Calculated properties

At the r²SCAN level, TcHgAg2F8 (P2/m) shows a nearest neighbours (Tc–F) of 1.94 Å, a nearest neighbours (Hg–F) of 2.03 Å and a nearest neighbours (Ag–F) of 2.42 Å.